First-principles data

Ti3Zn2Ge (P4/mmm)
functional: DFT (PBEsol)
lowest optical phonon at the zone centre (negative if imaginary): 94.90 cm⁻¹

alpha-ThSi2-type lanthanum digermanide (I4$_1$/amd), uniaxial strain ε = +1.5% along [001]
functional: DFT (r2SCAN)
volume: 24.2 Å³/atom

Y$_2$CoRh$_2$Ge (C2/m)
functional: DFT (LDA)
computed band gap: 0.00 eV

Ti$_5$MoN$_6$ (P$\bar{6}$2m), fixed W$_5$MoN$_6$ cell
functional: PBEsol+DMFT
largest lasting moment of a d shell in the paramagnet: 0.267 μB
largest instantaneous moment of a d shell: 1.670 μB
mass enhancement of the quasiparticles: 1.273